Simulation summary

* CoSi$_{3}$P$_{3}$ (P2$_{1}$), electrons: HSE06 + spin-orbit coupling Seebeck coefficient S at T = 900 K and doping concentration 1e+18 cm⁻³ -744 μV K⁻¹, Seebeck coefficient S at T = 900 K and doping concentration 1e+19 cm⁻³ -545 μV K⁻¹, Seebeck coefficient S at T = 900 K and doping concentration 1e+20 cm⁻³ -348 μV K⁻¹, Seebeck coefficient S at T = 900 K and doping concentration 1e+21 cm⁻³ -160 μV K⁻¹